First-principles data

formula	space group	system	functional	remark	result
Ba8Rh2Pt intermetallic	C2/m	-	r2SCAN+rVV10	-	area-normalized exfoliation energy 36.6 meV/Å²; layer exfoliation energy (ΔE_exf) 222 meV per atom; monolayer DOS at EF 0.79 per eV per atom; work function of the layer 2.53 eV; layer thickness between outermost atomic planes 4.59 Å
LuPS4	P21/c	(100) surface, ending in S over S and S, from the bulk band edges	r2SCAN+rVV10	-	electron affinity χ 4.26 eV
C3H8Cl5N2NaO2Os	P-1	(001) slab, outermost layer H, subsurface C, H, half a plane of C, half a plane of H, half a plane of C, N, N and H, from the bulk band edges	r2SCAN+rVV10	-	electron affinity χ 3.59 eV
NdMgSn	I4/mmm	(001) surface, ending in Nd over Sn	DFT (r2SCAN)	-	isotropic surface stress f (tensile positive) 0.8 N/m
CaCu5	P6/mmm	(0001) surface, ending in CaCu2 over 3 Cu and, on the other side, ending in 3 Cu over CaCu2	DFT (r2SCAN)	-	average surface energy 1.43 J/m2; mean direction-averaged surface stress (tensile positive) 0.8 N/m
Y2PdGa intermetallic	P2_1/m	(001) slab, outermost layer Y, subsurface Ga	DFT (r2SCAN)	-	work function φ 2.65 eV
RbSbBrF3	P-1	(010) slab, outermost layer F, subsurface Rb	DFT (r2SCAN)	-	surface energy γ 0.18 J/m2
Zn2MoO4(Se0.5Te0.5O3)	P2_1	randomly substituted solid solution	hybrid DFT (HSE06)	-	calculated bandgap 4.99 eV
B3 magnesium telluride	-	(210) slab, outermost layer half a plane of Te, subsurface Mg, from the bulk band edges	r2SCAN+rVV10	-	electron affinity χ 3.64 eV
zirconium telluride (Zr2Te3)	R-3	(0001) slab, outermost layer Zr, subsurface 3 Te	r2SCAN+rVV10	-	work function φ 2.72 eV
AgF (silver monofluoride)	P6_3/mmc	(0001) slab, outermost layer half a plane of F, subsurface Ag, from the bulk band edges	hybrid DFT (HSE06)	-	ionization potential (IP) 8.19 eV
α-diplatinum silicide	-	single gallium impurity atom	DFT (r2SCAN)	it replaces Si	solution energy at the solubility limit -0.02 eV; volume change 2.7 Å³ per solute atom
neodymium nickel gallium sulfide (Nd3NiGaS7)	P6_3	(10-10) slab, outermost layer half a plane of Ni, subsurface 2 S	DFT (r2SCAN)	4f levels left out	empty surface state depth below EC 0.53 eV; isotropic surface stress f (tensile positive) -0.3 N/m
ordered ZnGeAs0.5P1.5	C2	antisite Ge on the Zn sublattice (GeZn)	r2SCAN with HSE06 band edges	-	E_ZPL (hole capture, initial charge +1) 1.01 eV; Franck–Condon shift for hole capture at charge +1 0.27 eV; mean phonon energy ħω for hole capture at q = +1 31 meV; lower-bound Huang-Rhys factor for capture of a hole by the defect with charge +1 8.6; classical barrier for nonradiative hole capture in charge state +1 0.51 eV; luminescence peak if a centre of charge +1 captures a hole radiatively 0.74 eV
CuAu-ordered copper indium selenide	-	(100) slab, outermost layer half a plane of CuSe, subsurface InSe	r2SCAN+rVV10	-	outward shift δz of outer Cu atoms with respect to mid-slab -0.39 Å; outward shift δz of outer Se atoms with respect to mid-slab 0.21 Å
tetragonal dizinc titanate	-	Al-for-Zn substitution (AlZn), Wyckoff site 4a, x = 0, y = 0.24, z = 0	hybrid DFT (HSE06)	further charges may be stable	transition level ε(0/+) measured from the VBM 3.63 eV; transition level ε(0/+) measured down from the CBM 0.53 eV